Calculated properties

I₅Na₄Tl (Immm), (100)-oriented surface, film thickness 9.1 Å
functional: HSE
ionization potential: 5.57 eV

Ag₄Au₃In₂ (C2/m)
functional: OFR2
density of states N(E) averaged over approximately E_F ± 0.2 eV: 0.303 states/eV per atom

Sc3RhNi2 (P4/mmm), (110) surface, 4.4 Å film
functional: r²SCAN
mean nearest-neighbour (NN) spacing: 2.510 Å
film thickness t from the outermost nuclear positions: 2.370 Å
shortest interatomic distance d_min: 2.480 Å

CrLiS₂ (C2/m), neutral Cr_Li center, 32 atoms/cell
functional: HSE
calculated largest E_g near the Fermi energy: 1.084 eV
calculated occupied-unoccupied gap: 0.442 eV
net spin magnetic moment per cell: 5 Bohr magnetons
largest atomic spin magnetic moment: 3.822 Bohr magnetons

Ge₃Sb₂SeTe₅ (Cm), neutral Ge_Te center (site 1 of 5), pure-element reservoirs, 33-atom supercell
functional: MACE-MPA-0 (machine-learned potential)
remark: doubtful: it includes the strain energy of another functional's geometry
energy of formation: 0.86 eV

Ba2SiSe4 (P21/m)
functional: GGA-PBEsol
calculated largest E_g near the Fermi energy: 2.180 eV
calculated occupied-unoccupied gap: 2.180 eV

As₂In₄PSb (P4̄m2), neutral Sbᵢ center, pure-element reservoirs, 32-atom supercell
functional: GGA-PBEsol
remark: doubtful
energy of formation: 2.44 eV

Zr2Ta3Si4 (P21/c), (010) surface, 6.8 Å film
functional: vdW-DF3-opt1
WF: 3.88 eV